Rb2PbClF6 in Fm-3m by DFT (PBEsol) (remark: without LO-TO splitting) → maximum zone-center phonon frequency (no LO-TO splitting) 451 cm^-1
AgAl4PtRu2 in #166 by SevenNet-0 (machine-learned potential) → wavenumber of the lowest-lying optical phonon at the Brillouin zone centre (negative if imaginary) 22.92 cm^-1